Computed values

Compound, Space group, Case, Theory, Electron effective mass m* [m0]
NaCaCoH6, #216, keeping the NaSrCoH6 lattice, optB88-vdW, 0.74
BaPbHf2O6, #225, -, MS1, 0.37